First-principles data

Q: What does a mean-field microkinetic model on rev-vdW-DF2 (worse than guessing on published processes) give for thermal ALD of Mo on Mo(110) from Mo(CH2CHCHCH2)3, then CH3CH2I, then H2 (doses: 10 Pa for 2 s then 100 Pa for 10 s then 100 Pa for 10 s, with 5 s purges) (remark: this model missed its lab check; the precursor already loosens a ligand as it lands; the model has no sink for the precursor's carbon, so any that stays limits growth; no growth of Mo, with solid C favoured; that may be false, as this functional puts deposition too far uphill)?
A: The net Mo growth per cycle (400 °C) is 0.019 atoms/nm².

Q: What does a mean-field microkinetic model on r2SCAN+rVV10//rev-vdW-DF2 (worse than guessing on published processes) give for thermal ALD of Mo3Si on Si-terminated Mo3Si(110) using MoBr4, SiHCl3 and H2 in sequence (doses: 10 Pa for 2 s then 100 Pa for 10 s then 100 Pa for 10 s, with 5 s purges) (remark: this model missed its lab check; growth from the precursor alone may be false; self-limited growth, off the film's composition; the amount may depend on the film's assumed reach)?
A: The net Mo growth per cycle (300 °C) is 12 atoms/nm² and the net Si growth per cycle (300 °C) is 23 atoms/nm².

Q: What does a mean-field microkinetic model on optB88-vdW//rev-vdW-DF2 (worse than guessing on published processes) give for the thermal ALD cycle MoBr4 → purge → SiH4 → purge → H2 → purge for MoSi2 on Si-terminated MoSi2(112) of the tetragonal phase (doses: 10 Pa for 2 s then 100 Pa for 10 s then 100 Pa for 10 s, with 5 s purges) (remark: this model missed its lab check; growth from the precursor alone may be false; some by-products' volatility is assumed; saturation is unsure, as dense layers rebuild the surface; no growth of MoSi2, with solid MoBr2 favoured; that may be false, as this functional puts deposition too far uphill)?
A: The net Mo growth per cycle (100 °C) is 0.00 atoms/nm² and the net Si growth per cycle (100 °C) is 0.00 atoms/nm².